We ran DFT-PBEsol on a neutral missing Nb atom in Ta<sub>2</sub>NbC<sub>3</sub> (space group I4/mmm) (pure-element reservoirs, 30-atom supercell) and found that its formation enthalpy is 4.30 eV.
When the (100) surface of Pd2InSb (space group Pmn21) (7.9 Å film) is calculated with DFT-PBE, the density of electronic states g(E) within roughly 0.2 eV on either side of the Fermi level is 0.380 states/eV per atom.
We ran PBE+D3(BJ) on the (001) surface plane of AlCu (space group Pmmn) (10.3 Å thick layer) (remark: doubtful: it includes the strain energy of another functional's geometry) and found that its E<sub>surf</sub> is 1.88 J/m2.
We ran DFT-r2SCAN on the (010) surface plane of Ag<sub>3</sub>CuSn<sub>2</sub> (space group Immm) (8.4 Å thick layer) (remark: doubtful) and found that its density of electronic states g(E) within roughly 0.2 eV on either side of the Fermi level is 0.368 states/eV per atom.
When an ultrathin sheet of ZrSnS<sub>4</sub> (space group P2/m) (2 ML) is calculated with DFT (LDA), the work function Φ is 6.70 eV.
When SrCaSi (space group Pnma) is calculated with HSE06@PBE, the computed widest band gap in the vicinity of the Fermi level is 0.863 eV and the computed energy gap between occupied and unoccupied states is 0.863 eV.
We ran HSE06@PBE on the (010) surface plane of Al<sub>3</sub>PAs<sub>2</sub> (space group Imm2) (18.0 Å thick layer) and found that its computed band gap is 1.67 eV.
When the (110) surface of C (space group Fd-3m) (5.0 Å film, hydrogen-capped) is calculated with DFT-PBEsol, the slab thickness between the outermost non-H nuclei is 3.725 angstrom and the closest contact distance among atoms other than hydrogen is 1.517 angstrom.
We ran DFT (LDA) on Ba<sub>2</sub>IrO<sub>4</sub> (space group I4/mmm) and found that its atomic volume is 14.5 Å3/atom.
When a neutral O vacancy (site 2 of 2) in ScAl3O6 (space group R3) (40-atom cell) is calculated with DFT-HSE06, the computed widest band gap in the vicinity of the Fermi level is 3.205 eV and the computed energy gap between occupied and unoccupied states is 3.205 eV.
When neutral antisite As on the P sublattice in Al<sub>4</sub>AsSb<sub>2</sub>P (space group Pm) (simulation box of 32 atoms) is calculated with DFT-PBE, the computed widest band gap in the vicinity of the Fermi level is 0.365 eV and the computed energy gap between occupied and unoccupied states is 0.365 eV.
When the (110) surface plane of K<sub>2</sub>RbCl<sub>3</sub> (space group I4/mmm) (12.7 Å thick layer) is calculated with PBE+D3, the VBM depth below vacuum is 6.15 eV.
When the (100) surface of HfZrO4 (space group Pmmn) (7.1 Å film) is calculated with DFT (LDA), the VBM depth below vacuum is 6.03 eV.
We ran DFT (LDA) on the neutral C self-interstitial in YCI (space group C2/m) (simulation box of 24 atoms) and found that its density of electronic states g(E) within roughly 0.4 eV on either side of the Fermi level is 0.169 states/eV per atom.
We ran DFT-r2SCAN on a sheet of Ga2SeS (remark: doubtful) and found that its electron affinity (EA) is 3.49 eV.
We ran DFT-PBEsol on a neutral Ge vacancy (site 6 of 9) in Ge3Si (space group P3m1) (48-atom cell) (remark: doubtful) and found that its total magnetization of the cell is 0.220 μ_B and its largest on-site spin moment is 0.039 μ_B.